Crystal & Symmetry & Method & Remark & Bulk over shear modulus & Longitudinal sound speed [km/s] & Transverse sound speed [km/s] & Mean sound speed [km/s] & Debye temperature [K] & Minimum lattice thermal conductivity [W/(m K)] \\
\hline
GaFeGe & #70 & r2SCAN & metallic, and in good metals electrons carry most of the heat & 1.47 & 4.61 & 2.75 & 3.05 & 371 & 0.94 \\
RuGaSr$_{4}$O$_{8}$ & #65 & r2SCAN & - & 1.81 & 6.30 & 3.56 & 3.95 & 493 & 1.3 \\
Mg2SiS4 & I-42m & r2SCAN & - & 2.43 & 5.41 & 2.79 & 3.12 & 325 & 0.75 \\
Ba2Ag2Au & Amm2 & r2SCAN & metallic, and in good metals electrons carry most of the heat & 3.66 & 2.42 & 1.08 & 1.22 & 116 & 0.26 \\
NiMoV$_{2}$ & #123 & r2SCAN & metallic, and in good metals electrons carry most of the heat & 2.35 & 6.36 & 3.31 & 3.71 & 466 & 1.3 \\
β-Ir$_{2}$CeSi$_{2}$ & - & r2SCAN & metallic, and in good metals electrons carry most of the heat & 2.20 & 5.02 & 2.67 & 2.98 & 345 & 0.87 \\
La$_{3}$SbSe$_{2}$ & #71 & r2SCAN+rVV10 & metallic, and in good metals electrons carry most of the heat & 1.88 & 4.28 & 2.39 & 2.66 & 254 & 0.52 \\
Al$_{3}$Ca$_{8}$ & #2 & r2SCAN & metallic, and in good metals electrons carry most of the heat & 1.39 & 5.37 & 3.26 & 3.60 & 337 & 0.65 \\
Y$_{3}$Si$_{6}$N$_{11}$ & #100 & r2SCAN & - & 1.50 & 8.38 & 4.98 & 5.52 & 720 & 2.0 \\
rhombohedral K2LiAlF6 & R-3m & r2SCAN & - & 1.66 & 5.56 & 3.21 & 3.57 & 459 & 1.2 \\
CsCl-type MgTb & - & r2SCAN & metallic, and in good metals electrons carry most of the heat & 1.97 & 3.50 & 1.93 & 2.15 & 212 & 0.45 \\
Sn$_{2}$OF$_{5}$ & #12 & r2SCAN & - & 2.18 & 4.26 & 2.27 & 2.54 & 312 & 0.83 \\